* SiO2 on a 4H-SiC(1-100) substrate, interstitial C (charge 0; 5.7 Å into the amorphous SiO2 from the interface; nearest its centre are C at 0.0 Å, O at 1.2 Å and Si at 1.9 Å) in a stack: PBEsol on HSE06 geometries (remark: atoms' shifts narrowly missed their lab check; one small model of the interface) defect-induced initial-state O 1s core-level shift for one atom 2.9 Å from the defect center 0.07 eV, defect-induced initial-state O 1s core-level shift for one atom 3.0 Å from the defect center 0.04 eV, defect-induced initial-state O 1s core-level shift for one atom 3.1 Å from the defect center -0.03 eV, defect-induced initial-state O 1s core-level shift for one atom 3.2 Å from the defect center -0.15 eV, defect-induced initial-state Si 2p core-level shift for one atom 3.4 Å from the defect center -0.17 eV, defect-induced initial-state O 1s core-level shift for one atom 3.4 Å from the defect center -0.10 eV
* HfO2/SiO2/strained-Si0.75Ge0.25(001) stack (Si in-plane lattice parameter), Si vacancy (charge -1; spin moment 1 μB; 1.7 Å into the Si0.75Ge0.25 from the Si0.75Ge0.25/SiO2 interface at the channel's upper face; nearest its centre are O at 1.3 Å, Si at 2.1 Å and Ge at 2.2 Å) in a stack: PBEsol on HSE06 geometries (remark: atoms' shifts narrowly missed their lab check; one small model of the interface; the alloy is an ordered stand-in; atoms move off their sites) defect-induced initial-state O 1s core-level shift for one atom 1.3 Å from the defect center -0.22 eV, defect-induced initial-state Si 2p core-level shift for one atom 2.1 Å from the defect center 0.41 eV, defect-induced initial-state Ge 2p core-level shift for one atom 2.2 Å from the defect center -0.65 eV, initial-state Si 2p core-electron binding energy shift (ΔCEBE) induced by the defect on one atom lying 2.3 Å from its centre, the lower in value of 2 classes at that radius -0.40 eV, initial-state ΔBE(Si 2p) due to the defect (single atom, higher ΔBE of 2 site types 2.3 Å from defect center) 0.24 eV, defect-induced initial-state O 1s binding-energy shift averaged over 2 atoms 3.3 Å from the defect center -0.27 eV
* amorphous Ta2O5 sandwiched between TiN(001) electrodes with 5.2 additional O atoms/nm², interstitial H (2.4 Å into the amorphous Ta2O5 from the electrode's outer plane; nearest its centre are H at 0.0 Å, O at 1.0 Å and O at 2.3 Å) in a stack: PBEsol on r²SCAN geometries (remark: atoms' shifts narrowly missed their lab check; one small model of the interface) defect-induced initial-state O 1s core-level shift for one atom 1.0 Å from the defect center 0.58 eV, defect-induced initial-state O 1s core-level shift for one atom 2.3 Å from the defect center 0.05 eV, defect-induced initial-state O 1s core-level shift for one atom 2.5 Å from the defect center 0.07 eV, defect-induced initial-state Ti 2p core-level shift for one atom 2.6 Å from the defect center 0.05 eV, defect-induced initial-state Ta 4f core-level shift for one atom 2.6 Å from the defect center 0.09 eV, defect-induced initial-state N 1s core-level shift for one atom 2.9 Å from the defect center 0.08 eV
* Al2O3 on Al0.25Ga0.75N(0001), O vacancy (charge 0; 2.7 Å into the amorphous Al2O3 from the interface at the Ga face (0001) of Al0.25Ga0.75N; nearest its centre are Al at 1.5 Å, Al at 1.7 Å and Al at 1.9 Å) in a stack: PBEsol on HSE06 geometries (remark: atoms' shifts narrowly missed their lab check; one small model of the interface; the glass has partly ordered; atoms move off their sites) defect-induced initial-state O 1s core-level shift for one atom 3.2 Å from the defect center -0.08 eV, defect-induced Al 2p BE shift without final-state effects (one atom 3.3 Å from the defect center, 3rd highest signed value of the 3 site types there) 0.09 eV, initial-state Al 2p core-level shift (CLS) in binding energy due to the defect for a single atom at 3.3 Å from its centre (2nd highest in value of 3 inequivalent sites there) 0.24 eV, defect-induced initial-state Al 2p binding-energy shift for one atom 3.3 Å from the defect center (highest value among 3 site types at that distance) 0.68 eV, defect-induced initial-state O 1s core-level shift for one atom 3.4 Å from the defect center -0.51 eV
* a-Al2O3/a-InGaZnO4 stack, O vacancy with added S (charge +6; 2.3 Å into the amorphous InGaZnO4 from the interface; nearest its centre are S at 0.0 Å, O at 1.5 Å and O at 1.5 Å) in a stack: PBEsol on HSE06 geometries (remark: atoms' shifts narrowly missed their lab check; one small model of the interface; includes a wider rearrangement of the stack; an unsure alignment; atoms move off their sites; the passivant doesn't stay bonded at the defect) initial-state O 1s core-electron binding energy shift (ΔCEBE) induced by the defect on one atom lying 1.5 Å from its centre, the lower in value of 2 classes at that radius 1.69 eV, initial-state ΔBE(O 1s) due to the defect (single atom, higher ΔBE of 2 site types 1.5 Å from defect center) 2.15 eV, defect-induced initial-state O 1s core-level shift for one atom 1.6 Å from the defect center 2.84 eV, initial-state O 1s core-electron binding energy shift (ΔCEBE) induced by the defect on one atom lying 2.7 Å from its centre, the lower in value of 2 classes at that radius 0.75 eV, initial-state ΔBE(O 1s) due to the defect (single atom, higher ΔBE of 2 site types 2.7 Å from defect center) 0.92 eV, defect-induced initial-state Zn 2p core-level shift for one atom 2.7 Å from the defect center 1.38 eV
* amorphous InGaZnO4 capped with amorphous SiO2 (model no. 2), N on O's site with added H (charge +6; 0.2 Å into the amorphous InGaZnO4 from the interface; nearest its centre are O at 1.4 Å, O at 1.9 Å and N at 1.9 Å) in a stack: PBEsol on HSE06 geometries (remark: atoms' shifts narrowly missed their lab check; one small model of the interface; includes a wider rearrangement of the stack; an unsure alignment) defect-induced initial-state O 1s core-level shift for one atom 2.8 Å from the defect center 1.36 eV, initial-state O 1s core-electron binding energy shift (ΔCEBE) induced by the defect on one atom lying 3.1 Å from its centre, the lower in value of 2 classes at that radius 1.12 eV, defect-induced O 1s core-level binding energy shift (initial-state approximation, mean of 2 atoms at 3.1 Å from the defect centre, higher-valued of 2 groups there) 2.49 eV, defect-induced initial-state Zn 2p core-level shift for one atom 3.3 Å from the defect center 0.99 eV, defect-induced initial-state In 3d core-level shift for one atom 3.4 Å from the defect center 1.47 eV, defect-induced initial-state Ga 2p core-level shift for one atom 3.4 Å from the defect center 1.35 eV
* amorphous Al2O3 on amorphous InGaZn4O7, interstitial O (charge 0; 0.3 Å into the amorphous Al2O3 from the interface; nearest its centre are O at 0.0 Å, O at 1.5 Å and Al at 1.8 Å) in a stack: PBEsol on HSE06 geometries (remark: atoms' shifts narrowly missed their lab check; one small model of the interface) defect-induced initial-state O 1s core-level shift for one atom 1.5 Å from the defect center 1.99 eV, defect-induced initial-state Al 2p core-level shift for one atom 1.8 Å from the defect center -0.07 eV, defect-induced initial-state O 1s core-level shift for one atom 2.7 Å from the defect center -0.01 eV, defect-induced initial-state In 3d core-level shift for one atom 2.7 Å from the defect center -0.07 eV, defect-induced initial-state O 1s core-level shift for one atom 2.8 Å from the defect center 0.12 eV, defect-induced initial-state Zn 2p core-level shift for one atom 2.8 Å from the defect center 0.01 eV
* a-HfO2/a-In2O3 stack, interstitial H (charge +1; 2.1 Å into the amorphous In2O3 from the interface; nearest its centre are H at 0.0 Å, O at 1.0 Å and O at 2.0 Å) in a stack: PBEsol on HSE06 geometries (remark: atoms' shifts narrowly missed their lab check; one small model of the interface) defect-induced initial-state O 1s core-level shift for one atom 2.8 Å from the defect center 0.17 eV, defect-induced initial-state O 1s core-level shift for one atom 2.9 Å from the defect center 0.38 eV, defect-induced initial-state Hf 4f core-level shift for one atom 3.0 Å from the defect center 0.19 eV, defect-induced initial-state O 1s core-level shift for one atom 3.2 Å from the defect center 0.21 eV, defect-induced initial-state Hf 4f core-level shift for one atom 3.2 Å from the defect center 0.08 eV, defect-induced initial-state O 1s core-level shift for one atom 3.3 Å from the defect center 0.13 eV
* amorphous Al2O3 sandwiched between TaN(001) electrodes with 4.8 additional O atoms/nm², interstitial F (2.0 Å into the amorphous Al2O3 from the electrode's outer plane; nearest its centre are F at 0.0 Å, Al at 1.7 Å and Ta at 2.2 Å) in a stack: PBEsol on r²SCAN geometries (remark: atoms' shifts narrowly missed their lab check; one small model of the interface; the stack has a lower, rebuilt form) defect-induced initial-state O 1s binding-energy shift averaged over 2 atoms 2.8 Å from the defect center 0.10 eV, defect-induced initial-state N 1s core-level shift for one atom 2.9 Å from the defect center -0.03 eV, defect-induced initial-state O 1s core-level shift for one atom 3.0 Å from the defect center -0.11 eV, defect-induced initial-state Al 2p core-level shift for one atom 3.0 Å from the defect center 0.00 eV, defect-induced initial-state Ta 4f core-level shift for one atom 3.1 Å from the defect center -0.11 eV, defect-induced initial-state O 1s core-level shift for one atom 3.4 Å from the defect center 0.01 eV
* HfO2/nitrided SiO2/Si(001), Si dangling bond (backed by two Si and one O) with added F (charge 0; 0.2 Å into the amorphous SiO2 from the Si/SiO2 interface at the channel's upper face; nearest its centre are F at 0.8 Å, Si at 0.8 Å and O at 2.0 Å) in a stack: PBEsol on HSE06 geometries (remark: atoms' shifts narrowly missed their lab check; one small model of the interface) defect-induced initial-state O 1s binding-energy shift averaged over 2 atoms 3.8 Å from the defect center -0.01 eV, defect-induced initial-state Si 2p core-level shift for one atom 3.8 Å from the defect center 0.05 eV, initial-state Si 2p core-electron binding energy shift (ΔCEBE) induced by the defect on one atom lying 4.0 Å from its centre, the lower in value of 2 classes at that radius -0.03 eV, initial-state ΔBE(Si 2p) due to the defect (single atom, higher ΔBE of 2 site types 4.0 Å from defect center) 0.05 eV, defect-induced initial-state Si 2p core-level shift for one atom 4.1 Å from the defect center -0.01 eV, defect-induced initial-state Si 2p core-level shift for one atom 4.2 Å from the defect center 0.02 eV
* SiO2/Si(111) stack, O dangling bond (backed by one Si) (charge +1; 4.2 Å into the amorphous SiO2 from the interface; nearest its centre are O at 0.0 Å, Si at 1.6 Å and Si at 1.6 Å) in a stack: PBEsol on HSE06 geometries (remark: atoms' shifts narrowly missed their lab check; one small model of the interface; atoms move off their sites; the defect has rebonded away from its first site) initial-state ΔBE(O 1s) due to the defect (single atom, higher ΔBE of 2 site types 3.9 Å from defect center) 0.18 eV, defect-induced initial-state Si 2p core-level shift for one atom 3.9 Å from the defect center 0.16 eV, defect-induced initial-state Si 2p core-level shift for one atom 4.0 Å from the defect center 0.33 eV
* amorphous Al2O3 on β-Ga2O3(-201), interstitial H (charge +1; 4.5 Å into the amorphous Al2O3 from the interface; nearest its centre are H at 0.0 Å, O at 1.0 Å and O at 1.8 Å) in a stack: PBEsol on HSE06 geometries (remark: atoms' shifts narrowly missed their lab check; one small model of the interface; the glass has partly ordered; includes a wider rearrangement of the stack) defect-induced initial-state O 1s core-level shift for one atom 2.6 Å from the defect center 0.24 eV, defect-induced initial-state O 1s core-level shift for one atom 2.9 Å from the defect center 0.29 eV, initial-state O 1s core-electron binding energy shift (ΔCEBE) induced by the defect on one atom lying 3.0 Å from its centre, the lower in value of 2 classes at that radius 0.15 eV, initial-state ΔBE(O 1s) due to the defect (single atom, higher ΔBE of 2 site types 3.0 Å from defect center) 0.31 eV, defect-induced initial-state O 1s core-level shift for one atom 3.2 Å from the defect center 0.36 eV, defect-induced initial-state Al 2p core-level shift for one atom 3.2 Å from the defect center 0.29 eV
* m-phase HfO2(001) on an amorphous SiO2 layer, O vacancy (charge -1; spin moment 1 μB; 0.6 Å into the amorphous SiO2 from the interface; nearest its centre are Si at 1.3 Å, Hf at 2.0 Å and O at 2.3 Å) in a stack: PBEsol on HSE06 geometries (remark: atoms' shifts narrowly missed their lab check; one small model of the interface) defect-induced initial-state O 1s binding-energy shift for one atom 2.7 Å from the defect center (highest value among 3 site types at that distance) -0.26 eV, defect-induced initial-state Si 2p core-level shift for one atom 2.8 Å from the defect center -0.40 eV, initial-state O 1s core-electron binding energy shift (ΔCEBE) induced by the defect on one atom lying 2.8 Å from its centre, the lower in value of 2 classes at that radius -0.68 eV, initial-state ΔBE(O 1s) due to the defect (single atom, higher ΔBE of 2 site types 2.8 Å from defect center) -0.36 eV, defect-induced initial-state O 1s core-level shift for one atom 3.0 Å from the defect center -0.20 eV, initial-state O 1s core-electron binding energy shift (ΔCEBE) induced by the defect on one atom lying 3.1 Å from its centre, the lower in value of 2 classes at that radius -0.38 eV
* a-HfO2/a-InGa3Zn2O8 stack, interstitial H (charge +1; 0.9 Å into the amorphous InGa3Zn2O8 from the interface; nearest its centre are H at 0.0 Å, O at 1.0 Å and O at 1.6 Å) in a stack: PBEsol on HSE06 geometries (remark: atoms' shifts narrowly missed their lab check; one small model of the interface) defect-induced initial-state O 1s core-level shift for one atom 3.3 Å from the defect center 0.24 eV, defect-induced initial-state Zn 2p core-level shift for one atom 3.4 Å from the defect center 0.16 eV, initial-state O 1s core-electron binding energy shift (ΔCEBE) induced by the defect on one atom lying 3.6 Å from its centre, the lower in value of 2 classes at that radius 0.10 eV, initial-state ΔBE(O 1s) due to the defect (single atom, higher ΔBE of 2 site types 3.6 Å from defect center) 0.24 eV
* W(110)/m-HfO2(010)/W(110) MIM stack, N on O's site (1.5 Å outside the electrode's outer plane; nearest its centre are N at 0.0 Å, W at 2.1 Å and Hf at 2.1 Å) in a stack: PBEsol on r²SCAN geometries (remark: atoms' shifts narrowly missed their lab check; one small model of the interface; atoms move off their sites) defect-induced initial-state O 1s core-level shift for one atom 3.9 Å from the defect center 0.00 eV, initial-state O 1s core-electron binding energy shift (ΔCEBE) induced by the defect on one atom lying 4.0 Å from its centre, the lower in value of 2 classes at that radius -0.14 eV, initial-state ΔBE(O 1s) due to the defect (single atom, higher ΔBE of 2 site types 4.0 Å from defect center) -0.08 eV
* SiO2 on Si0.75Ge0.25(110) biaxially strained to the Si lattice constant, interstitial H (charge +1; 4.9 Å into the amorphous SiO2 from the interface; nearest its centre are H at 0.0 Å, O at 1.0 Å and O at 1.6 Å) in a stack: PBEsol on HSE06 geometries (remark: atoms' shifts narrowly missed their lab check; one small model of the interface) defect-induced initial-state O 1s core-level shift for one atom 1.0 Å from the defect center 4.15 eV, defect-induced initial-state O 1s core-level shift for one atom 1.6 Å from the defect center 1.58 eV, defect-induced initial-state Si 2p core-level shift for one atom 2.4 Å from the defect center 1.95 eV, defect-induced initial-state O 1s core-level shift for one atom 2.4 Å from the defect center 1.41 eV, defect-induced initial-state Si 2p core-level shift for one atom 2.5 Å from the defect center 0.92 eV, defect-induced initial-state Si 2p core-level shift for one atom 2.7 Å from the defect center 0.90 eV